First-principles data

crystal & space group & system & method & remark & result & lab value \\
\hline
WNbC & R3m, No. 160 & on the lattice of WMoC & PBEsol & - & mean distance to the nearest neighbour 2.095 Å; mean distance from the Nb site to its 3 nearest neighbours 2.129 Å & - \\
Hf$_2$TiC$_2$N & P$\bar{3}$m1, No. 164 & - & PET-OMAD-S (machine-learned potential) & - & bulk modulus 241 GPa & - \\
La$_4$Bi$_3$Sb & Pm$\bar{3}$m, No. 221 & - & PBEsol & - & density 7.791 g/cm³; mean distance to the nearest neighbour 3.263 Å; lattice constant a 6.527 Å; mean distance from Sb to its 6 nearest neighbours 3.263 Å; mean distance from Bi to its 6 nearest neighbours 3.263 Å & - \\
L10 NiCu & - & - & PBEsol & doubtful & density of states within about 0.2 eV of the Fermi level 1.133 states/eV per atom & - \\
Ti$_2$Ga & P6$_3$/mmc, No. 194 & -4.5% biaxial strain in the (0001) plane & LDA & - & computed band gap 0.00 eV & - \\
LiLa$_3$ & Pm$\bar{3}$m, No. 221 & - & AM05 & doubtful: the cell and its end members may not have kept one structure & energy of mixing from La and Li in the Fm-3m structure 149.1 meV/atom & - \\
LaHg2 & P6/mmm & - & MS2 & - & computed band gap 0.00 eV & - \\
TiMo$_2$ & I4/mmm, No. 139 & - & PBEsol & - & bulk modulus 211 GPa & - \\
ordered In$_{0.5}$Al$_{0.5}$P & P3m1, No. 156 & +1.6% biaxial strain in the (0001) plane & PBEsol on HSE06 bands + spin-orbit coupling & - & electron mobility at 300 K (mean over directions) 247.0 cm²/(V s); electron mobility at 300 K (in the strained plane, on average) 329.8 cm²/(V s); electron mobility at 300 K (normal to the strained plane) 81.45 cm²/(V s); hole mobility at 300 K (mean over directions) 125.7 cm²/(V s); hole mobility at 300 K (in the strained plane, on average) 151.3 cm²/(V s); hole mobility at 300 K (normal to the strained plane) 74.61 cm²/(V s) & In0.5Al0.5P (alloy, F-43m): electron mobility 400 cm²/(V s) (1e+17 carriers per cm³, 300 K, n-type, Se-doped) \\
AuCuSn2 & P-3m1 & - & r²SCAN & - & elastic constant C13 59.81 GPa; elastic constant C33 168.4 GPa; elastic constant C44 41.94 GPa; Drude plasma energy (mean over directions) 7.896 eV; Drude plasma energy (in the basal plane) 8.285 eV; Drude plasma energy (along c) 7.054 eV & - \\
ScYGaN$_3$ & P3m1, No. 156 & - & GW (G₀W₀@PBE) & - & computed smallest direct gap 2.591 eV & - \\
AlBP$_2$ & P$\bar{4}$m2, No. 115 & at 5 GPa & PBE+D3(BJ) & - & volume 14.9 Å³ per atom & - \\